Simulation summary

Calculations on P_N in wurtzite aluminum nitride (spin state with total moment 1 μB for defect charge +1 and 0 μB for defect charge 0) with HSE06 (remark: such values missed their lab check) yield a PL band width W(0 K) for electron capture by the +1 state of 0.55 eV.

Calculations on diffusion of the pair of substitutional Fe and a vacancy on Ti sites along the Σ13 (510)[001] symmetric tilt grain boundary in rock-salt TiN with PBEsol (remark: not checked against measurements) yield an E_m along [001] of 2.86 eV, an E_m along [1-50] of 3.93 eV, a minimum migration barrier over directions, relative to the bulk value of -0.30 eV and a migration barrier in the easiest direction minus the bulk's, plus the segregation energy of -1.31 eV.